DFT results

Within r2SCAN+rVV10, a free-standing (011) film of 8 cation layers cut from monoclinic (P21/c) Hf0.5Zr0.5O2 (Hf and Zr in alternate planes, with 1 NH3 taken up on each face per 38 Å² cell) (remark: not checked against measurements; sensitive to the arrangement of H) is found to have a mean metal–ligand bond distance ⟨d⟩ in metal layer 7 numbered from the termination with the higher vacuum level of 2.133 Å and a mean metal–ligand bond distance ⟨d⟩ in metal layer 8 numbered from the termination with the higher vacuum level of 2.095 Å.